Simulation summary

According to r2SCAN-D4/SMD//B3LYP-D4, Ge–O bond cleavage in Ge(OH)<sub>3</sub>-OGe(OH)<sub>3</sub> (a cluster model of GeO<sub>2</sub>) by F⁻ in aqueous solution (2 further explicit waters, etchant at 1 mol/L, associative path) (remark: this method missed its lab check) has a ΔG(separated reactants → reactant complex) at 25 °C of -24.2 kJ mol⁻¹, a ΔG<sub>TS1</sub> relative to the sum of the isolated reactants (Ge–F bond making, T = 25 °C) of -8.2 kJ mol⁻¹, a Gibbs free energy change for forming the intermediate adduct from the separated reactants at 25 °C of -28.7 kJ mol⁻¹, a G<sub>rel</sub>(TS2) at 25 °C (Ge–O bond rupture, isolated reactants = 0) of 23.9 kJ mol⁻¹ and a Gibbs energy ΔG of the post-reactive complex relative to the reactants at infinite separation (25 °C) of -28.2 kJ mol⁻¹. According to RPBE//r2SCAN+rVV10, the reaction Pb(HCOO)* + F* + HCOOH(g) → Pb(HCOO)2* + HF(g) at a top Pb atom (originally bonded to 7 F) on β-PbF2(111) (1.35 nm² cell) (remark: not checked against measurements; may include a rearrangement of the surface) has a reaction energy for uptake of the ligand of 0.97 eV. At the PBEsol on r2SCAN geometries level, Ni migration by the vacancy mechanism in MoC (P-6m2) (on C's site, paired with a vacancy of C) (remark: not checked against measurements) shows an impurity–vacancy binding energy (positive if attractive) of 0.27 eV. According to r2SCAN+rVV10, the etch step (*Ge)GeBr3 → *GeBr + GeBr2(g) (GeBr2 leaving; once the site has reacted with 2 Br2) on Ge(100)-(2×1), with one Br on each dimer atom (1.28 nm² cell) (remark: not checked against measurements; includes the strain of a crowded layer; may include the relief of strain in an etched pit; other bonds change too) has an energy change to the adsorbed products prior to desorption of -0.72 eV. At the transition-state theory on r2SCAN+rVV10 level, the reaction O-W(NtBu)2(NMe2)* + N2H4 → O-W(NtBu)2(NHNH2)* + HNMe2 (co-reactant's ligand exchange; following O-H* + W(NtBu)2(NMe2)2 → O-W(NtBu)2(NMe2)* + HNMe2; the grafted W is bonded to one O of the surface) on α-cristobalite SiO<sub>2</sub>(101) surface with 4.9 single silanol groups/nm² (1.63 nm² cell) (remark: this method missed its lab check on barriers; a higher saddle may lie on the way; a lower path may exist) shows a log10(k<sub>f</sub>/s⁻¹) at 300 °C starting from the adsorbed pre-reaction complex of 4.3 and a log10(k<sub>f</sub>/s⁻¹) at 400 °C starting from the adsorbed pre-reaction complex of 5.7. According to HSE06, an oxygen-on-nitrogen antisite defect (ON) in orthorhombic Si<sub>2</sub>N<sub>2</sub>O (Cmc2<sub>1</sub>) (net spin 1 μB at charge -2 and 0 μB at charge -3) (remark: one charge is never the lowest (negative U); one vibration describes it poorly; such barriers missed their lab check, and real ones can be far lower) has a classical electron-capture energy barrier from the crossing of the configuration-coordinate curves, initial charge -2 of 0.20 eV and a Marcus-theory energy barrier to electron capture, initial charge -2 of 0.13 eV. At the ωB97M-V/SMD//B3LYP-D4 level, the aqueous cleavage of the Si-Si bond of SiH(OH)-Si on an edge of a ten-atom cage cut from silicon and capped with H, as on a (100) face (a cluster model of silicon) by F⁻ with NH4⁺ (3 further explicit waters, etchant at 1 mol/L, its parts already together, associative path) (remark: this method missed its lab check) shows a ΔG(separated reactants → reactant complex) at 25 °C of 14.7 kJ mol⁻¹, a ΔG<sub>TS1</sub> relative to the sum of the isolated reactants (Si–F bond making, T = 25 °C) of 41.8 kJ mol⁻¹, a Gibbs free energy of the first intermediate (adduct) relative to the separated reactants at 25 °C of 27.9 kJ mol⁻¹, a Gibbs free energy ΔG at 25 °C of the second transition state, in which the Si–Si bond breaks, referenced to infinitely separated reactants of 41.8 kJ mol⁻¹, a Gibbs free energy change at 25 °C from the separated reactants to the second intermediate, with the bond broken and a new group bonded to the central atom of 32.0 kJ mol⁻¹ and a Gibbs free energy of TS3 (H transfer) relative to the separated reactants at 25 °C of 41.6 kJ mol⁻¹. According to r2SCAN-D4//ωB97X-D3(BJ), the post-reaction complex for the gas-phase ligand metathesis Ga(C<sub>2</sub>H<sub>5</sub>)<sub>3</sub> + Ga(CH<sub>3</sub>)<sub>3</sub> → Ga(C<sub>2</sub>H<sub>5</sub>)<sub>2</sub>(CH<sub>3</sub>) + Ga(C<sub>2</sub>H<sub>5</sub>)(CH<sub>3</sub>)<sub>2</sub> (singlet) (remark: not checked against measurements) has a relative enthalpy at 298 K (vs. separated reactants) of -45.1 kJ mol⁻¹. At the r2SCAN level, the F–F complex, with each F sitting off-centre in its own Mo vacancy, in cubic Mo (Im-3m) (108-site supercell, 2.32 Å apart, on lattice sites 2.73 Å apart, sharing no host neighbours, each F beside 4 Mo) shows a V<sub>rel</sub>(pair) − ΣV_rel(isolated defects) of -0.5 Å^3, a largest displacement among the host lattice atoms of 0.11 Å, a F Bader charge of -0.76 e, a shortest fluorine-molybdenum distance of 2.13 Å and a displacement of F from the ideal lattice site of 1.13 Å. At the LC-ωPBE-D3(BJ)/SMD//B3LYP-D4 level, the oxidative attack of aqueous H<sub>2</sub>O<sub>2</sub>, accompanied by the F⁻ ion, on the Si–Ge bond of the SiGe model cluster SiH<sub>3</sub>-GeH<sub>3</sub> (3 further explicit waters, etchant at 1 mol/L, its parts already together, multistep oxidation) (remark: this method missed its lab check; the change with temperature is unreliable; ωB97M-V's barriers for Ge and SiGe are far above those from measured etch rates) shows a log10 of the pseudo-first-order Eyring rate constant per bond in s⁻¹ at 80 °C and 1 mol/L preassociated etchant of -7.1. According to G0W0@ωB97X-D3(BJ)//ωB97X-D3(BJ), gaseous [ZnF2]2 (name: zinc difluoride dimer) (remark: not checked against measurements) has a binding energy of occupied level 8, counted from the highest, with levels of like energy grouped of 16.0 eV, a binding energy of occupied level 9, counted from the highest, with levels of like energy grouped of 16.9 eV, a binding energy of occupied level 10, counted from the highest, with levels of like energy grouped of 19.2 eV, a binding energy of occupied level 11, counted from the highest, with levels of like energy grouped of 19.2 eV, a binding energy of occupied level 12, counted from the highest, with levels of like energy grouped of 19.5 eV and a binding energy of occupied level 13, counted from the highest, with levels of like energy grouped of 19.8 eV. At the LDA level, a bilayer of GaSe-type In2SSe (S-In-In-Se from the bottom) on InSe sliding from AbbA BaaB to AbbA CbbC stacking (sites lettered from the bottom, anions in capitals, strained to a common lattice) (remark: not checked against measurements; the LDA lacks long-range dispersion) shows an interlayer binding energy (in AbbA CbbC stacking) of 10.19 meV/Å². According to r2SCAN, interstitial zinc (Zn<sub>i</sub>) diffusion in tetragonal Ta (P4<sub>2</sub>/mnm) has a Bader charge of Zn in the lowest-energy configuration of -0.97 e, a magnetic moment of the zinc atom in the minimum-energy configuration of 0 Bohr magnetons, a relaxation volume Ω<sub>rel</sub> of the lowest-energy state of 17.0 Å^3 and a shortest Zn–Ta interatomic distance in the most stable configuration of 2.35 Å. At the DD-RSH-CAM level, Rh on Al's site in Al8SbAs7 (F-43m) (an ordered alloy, on the 16e site with 3 As + 1 Sb neighbours at a mean 2.49 Å) (remark: a charge may not be stable) shows a most positive stable charge state of 2 e. According to r2SCAN, ZB GaN containing 16.7% magnesium and 8.33% tantalum (cation basis) (stress-free, one quasi-random Ga36Mg8Ta4N48 cell) (remark: not checked against measurements) has an a-axis lattice constant of 4.565 Å. At the r2SCAN+rVV10 level, a gain peak (mostly the umbrella of CH3 bonded to Si) in the infrared difference spectrum (after less before, reacting groups only, field normal to the surface, 20 cm-1 line width) of the step N-H* + SiMe3(NMe2) → N-SiMe2(NMe2)* + CH4 on NH<sub>2</sub>/NH-terminated β-Si<sub>3</sub>N<sub>4</sub>(0001) (6.0 NH<sub>2</sub> nm⁻², 6.0 NH nm⁻²) (1.5 nm² cell) (remark: such values missed their lab check in r2SCAN+rVV10; the product may have lower forms) shows a ν̃_harm of 1257 cm^-1. At the PBEsol ΔSCF on r2SCAN+rVV10 geometries level, a surface Hf atom (bonded to 3 O and 4 F, and to I of the adsorbate; 2.3 Å below the adsorbate-free surface's top heavy atom) beside intact adsorbed HfI4 on F-terminated m-HfO<sub>2</sub>(-111) (18.3 F nm⁻²) (coverage 0.76 per nm²) (remark: its lab check passed, but had no case like this; the surface is metastable, as it has a lower form; its calibration, in a metal, may not carry over; at best metastable, as a reacted form is lower; a bond of the surface opens; less sure, as electrons probably drifted into a level that the hole pulls down; less sure for a transition metal in a compound) shows a Hf 4f7/2 binding energy (referenced to the vacuum level of the adsorbate-free surface, calibrated to one measured line) of 23.95 eV. At the r2SCAN level, manganese diffusion by exchange with a vacancy in trigonal Nb<sub>2</sub>N (P-31m) (on Nb's site, paired with a vacancy of Nb) shows a net Bader charge of the Mn atom in the transition state of 0.44 e, a local magnetic moment on Mn in the transition state of 2.81 Bohr magnetons, a V<sub>rel</sub> (saddle point) of -5.9 Å^3, a minimum Mn-N distance at the transition state of 2.04 Å and a minimum Mn-Nb distance at the transition state of 2.55 Å. According to r2SCAN, a Ga atom (bonded to 4 O; 2.87 Å from the defect) at interstitial H (charge -1; as a hydroxyl; nearest metals Zn at 2.5 Å, In at 2.6 Å, In at 2.7 Å, In at 2.7 Å and In at 2.7 Å) in amorphous InGaZnO4 (cooled at 3 K/ps) (remark: such values missed their lab check; a learned potential made the glass; metals trap two of the electrons, and in HSE06 such forms are almost never as stable as charge +1; includes a lasting rearrangement of the glass) has a ⁷¹Ga C_Q of -10.0 MHz and a quadrupolar asymmetry parameter η<sub>Q</sub> of 0.53. At the r2SCAN level, magnesium- and zirconium-codoped wurtzite GaN, with 8.33% and 8.33% of cation sites occupied, respectively ((0001) film at 0% biaxial strain, one quasi-random Ga40Mg4Zr4N48 cell, uniform polarization reversal through the layered hexagonal structure) (remark: not checked against measurements) shows an energy barrier to polarisation reversal, ΔE<sub>b</sub> of 430.6 meV per formula unit, an end-point energy difference of the switching path (final minus initial) at fixed dopant arrangement of 3.0 meV per formula unit and a switched charge density along c divided by two (P<sub>s</sub>) of 125.5 μC/cm2. According to PBEsol, randomly distributed Zr_Al substitutional defects in cubic NiAl (Pm-3m) (2.8 per 100 lattice sites, or 6% of the Al sites) has a mass per unit volume of 6.19 g/cc and a volumetric strain with respect to the ideal crystal with an equal number of sites (error bar of at least 0.5 percentage points) of 2.7 %. At the r2SCAN level, the gallium-hafnium pair (GaIn–HfIn) in c-In<sub>2</sub>O<sub>3</sub> (charge +1, on the In site with 6 O at 2.18 Å and the In site with 6 O at 2.13 to 2.23 Å, atom: Hf with 6 O at 2.06 to 2.18 Å, part of the defect) shows a ground-state partial charge on hafnium from Bader analysis of 2.63 e. According to PBEsol on r2SCAN geometries, Ti-site B in amorphous Ti<sub>42</sub>Si<sub>8</sub>N<sub>50</sub> (mean over sites) (remark: not checked against measurements; a learned potential made the glass; some hops differ from the host atom's; only 2 sites gave a value; sites were chosen for an easy hop of the host's atom) has a binding energy to a neighboring Ti vacancy (positive = attractive) of 0.29 eV and a ΔQ relative to Ti self-diffusion (ΔE<sub>m</sub> − E<sub>b</sub>, vacancy mechanism, E<sub>b</sub> > 0 for attraction) of -0.76 eV. According to rev-vdW-DF2//r2SCAN+rVV10, the reaction Zr* + 4 F* + 3 Si(CH3)3(OCH3)(g) → Zr vacancy + ZrF(OCH3)3(g) + 3 SiF(CH3)3(g) at a top Zr atom (originally bonded to 6 F) on ZrF<sub>4</sub> in amorphous form (1.39 nm² cell) (remark: r2SCAN+rVV10 missed its lab check on which materials etch; one site of one small amorphous model) has an overall reaction energy, normalised to the number of atoms removed of 2.14 eV.